Calculated properties

Formula & Symmetry & Case & Method & Calculated band gap [eV] \\
\hline
CuPt-ordered In2PAs & R3m & -1.5% biaxial strain in the (10-10) plane & HSE06 & 0.9 \\
Mo2SSe2Te & P3m1 & - & GW (G0W0@PBE) & 0.9 \\
cubic Ca$_{3}$ZnO$_{4}$ & Pm$\bar{3}$m & - & HSE06@PBE & 2.4 \\
cubic CuCo$_{5}$S$_{8}$ & F$\bar{4}$3m & -0.5% biaxial strain in the (111) plane & PBEsol & 0.0 \\
orthorhombic perovskite KNbO$_{3}$ & - & - & WC & 1.9 \\
tetragonal CsRbMnHgF$_{6}$ & I$\bar{4}$m2 & - & LDA+U & 1.0 \\
hexagonal PdC$_{6}$ & P6/mmm & - & r2SCAN+rVV10 & 0.0 \\
orthorhombic Hf$_{2}$TiVN$_{4}$ & Cmmm & +2% biaxial strain in the (001) plane & RPBE & 0.0 \\